Simulation summary

With DFT (r2SCAN), we obtain for monoclinic Fe2 Ir8 Ru1 (C2/m, monoclinic) (remark: not the ground state; doubtful: it includes the strain energy of another functional's geometry) an energy relative to the composition-weighted average of Fe₃Ir₈ and Ru₃Ir₈ in their C2/m forms of 4.899 meV/atom.